According to HSE06-D3(BJ)//r2SCAN+rVV10, the etch reaction BaF2(s) + 2 CH3OH(g) → Ba(OCH3)2(g) + 2 HF(g) of BaF<sub>2</sub> bulk phase in Fm-3m (remark: only r2SCAN+rVV10 has a lab check's verdict) has a ΔE<sub>overall</sub> per atom removed of 5.47 eV.